DFT results

1. CaCuP2O7 [P2_1/c, no. 14]: r2SCANh (remark: in its own antiferromagnetic order) net moment 0.00 μB/atom
2. bixbyite In2O3, r2SCAN-optimized structure: r2SCAN with independent particles and G0W0's gap, at long wavelengths refractive index 1.97, birefringence 0.000; vs measured: refractive index 1.95 (at 1250 nm)
3. Tl4Ta2S11 [P-1]: BEEF-vdW lattice constant a 8.399 Å, lattice constant b 9.209 Å, lattice constant c 13.654 Å, cell angle α 71.58 degrees, cell angle β 88.87 degrees, cell angle γ 84.75 degrees
4. Cu4O3 [I41/amd]: optB86b-vdW (remark: in its own antiferromagnetic order) net moment 0.00 μB/atom